DFT results

| Compound | Space group | Functional | Bulk elastic modulus [GPa] |
|---|---|---|---|
| Sr2Ag4Zn3Ga | P-4m2 | DFT-r2SCAN | 59 |
| SrCaGaGe | Amm2 | DFT-r2SCAN | 42 |
| GaZr4N2S | P-6m2 | DFT-r2SCAN | 165 |
| La3Zn3In2 | Cmcm | DFT-r2SCAN | 53 |
| K3Ta3O6(BO3)2 | P-62m | DFT-r2SCAN | 166 |
| C8H6FNO | P2_1 | r2SCAN+rVV10 | 14 |
| Mg2Cu3Ge | P6_3/mmc | DFT-r2SCAN | 104 |
| Ag2GaAlS4 | I-4 | DFT-r2SCAN | 69 |
| Mg5Ag4Bi | P4/mmm | DFT-r2SCAN | 62 |
| Sc4CBi2 | I4/mmm | DFT-r2SCAN | 74 |
| Cu3MoS4 | P-43m | DFT-r2SCAN | 42 |
| Cr2B | I4/mcm | DFT-r2SCAN | 314 |